Ge5S2Se2Te (space group Cm, #8)
functional: PBEsol
GH: 25.88 GPa
modulus of elasticity (Hill average): 65.27 GPa
VRH Poisson's ratio: 0.261
speed of sound (longitudinal, polycrystalline): 3.844 km/s
vt (polycrystal): 2.187 km/s
Debye temperature (elastic): 258.8 K

WV3Ta2 (space group R-3m, #166)
functional: r²SCAN
cell parameter a: 5.074 Å
c: 12.50 Å

Cu5Co2 (space group R-3m, #166), Ga incorporated on the Co sublattice, 25% Ga
functional: LDA
density of electronic states g(E) within roughly 0.4 eV on either side of the Fermi level: 0.563 states/eV per atom
spin polarization around the Fermi energy: -37.30 %
net spin magnetic moment per cell: 4.326 Bohr magnetons
largest single-site spin moment (m_max): 1.543 Bohr magnetons

(100) CoTi4 surface (space group I4/m, #87), 14.0 Å film
functional: PBEsol
WF: 3.72 eV

Mg2Zn2Se3Te (space group Cm), (010) surface, 4.2 Å film
functional: r2SCAN+D3(BJ)
surface energy σ: 0.47 J/m²

In2AlAs3 (space group Cmc21), (110) surface, 12.4 Å film
functional: N12-SX
E_vac − E_CBM: 3.55 eV

Pd4SrSi (space group Pmma, #51), neutral Pd vacancy (site 1 of 3), 24-atom cell
functional: AM05
density of electronic states g(E) within roughly 0.4 eV on either side of the Fermi level: 0.352 states/eV per atom

TiCo5 (space group Cmmm), (100) surface, 3.5 Å film
functional: r2SCAN+SOC
remark: doubtful
density of electronic states g(E) within roughly 0.2 eV on either side of the Fermi level: 0.836 states/eV per atom
largest single-site spin moment (m_max): 1.849 Bohr magnetons
maximum magnitude of the site-projected orbital moment: 0.078 Bohr magnetons

In4Pd3RhSr2 (space group C222, #21), Cd incorporated on the In sublattice (site 2 of 3), 1 in 12
functional: PBEsol
density of electronic states g(E) within roughly 0.4 eV on either side of the Fermi level: 0.510 states/eV per atom

AlPt7Ge2 (space group I4/mmm, #139)
functional: r²SCAN
cell parameter a: 3.985 Å
c: 19.96 Å
ρ_calc: 16.11 g/cm^3
average nearest-neighbor distance: 2.563 Å
minimum distance between any two atoms: 2.509 Å

Ag5Pd2 (space group C2/m, #12), neutral Pd-on-Ag antisite defect (site 1 of 3), 28-atom cell, Ag-rich
functional: HSE06
remark: doubtful: it includes the strain energy of another functional's geometry
E_form: 0.14 eV

Ca2In8Ga (space group Cmmm)
functional: r2SCAN+D3(BJ)-ATM
density of electronic states g(E) within roughly 0.4 eV on either side of the Fermi level: 0.425 states/eV per atom

MgNa4Ge2Se6 (space group C2, #5), Ca incorporated on the Na sublattice (site 4 of 4), 1 in 8
functional: MS-PBEl
remark: doubtful: it includes the strain energy of another functional's geometry
energy of substitution: -0.68 eV

(110) Au4Ca5Ge surface (space group P4/mmm, #123), 10.0 Å film
functional: PBEsol
surface energy σ: 0.71 J/m²

Ru4Pt (space group P63/mmc)
functional: optB88-vdW
density of electronic states g(E) within roughly 0.4 eV on either side of the Fermi level: 0.948 states/eV per atom

LaBaNO (space group Pca2_1, #29)
functional: PBEsol
theoretical minimum direct band gap: 1.074 eV

(11-20) In4HgP4S surface (space group R3m, #160), 4.2 Å film
functional: HSE06
theoretical band-gap energy: 2.57 eV

Pd2Au3In (space group Fddd), neutral In vacancy, 36-atom cell, from the pure elements
functional: SevenNet-0 (machine-learned potential)
E_form: 1.83 eV

LaB2C (space group R-3m, #166)
functional: r²SCAN
cell parameter a: 6.715 Å
c: 11.95 Å

Ta10Ge7 (space group P-31m, #162)
functional: HSE06
theoretical band-gap energy: 0.00 eV

(100) Hg2Cd3Te5 surface (space group Imm2, #44), 9.2 Å film
functional: PBEsol+D3
E_vac − E_CBM: 3.97 eV

(100) LaBaS2F surface (space group P4/nmm, #129), 8.3 Å film
functional: PBEsol+D3(BJ)
ionization potential (IP): 4.88 eV

Ni3Se4O10Cl2 (space group C2/m, #12)
functional: N12
remark: not the ground state
theoretical HOMO-LUMO gap: 1.018 eV

(100) Pd2LaMg2 surface (space group I4/mmm, #139), 10.3 Å film
functional: rVV10
remark: doubtful
density of electronic states g(E) within roughly 0.2 eV on either side of the Fermi level: 0.480 states/eV per atom